Calculated properties

ZnCd₃Se₄ in P3m1, No. 156 (-2.25% biaxial strain in the (0001) plane) was studied in HSE06@PBE, where its calculated Eg equals 1.44 eV. Ca2MgPbGe2 in P-4m2 was studied in GGA-PBE, where its ΔEf equals -0.28 eV per atom.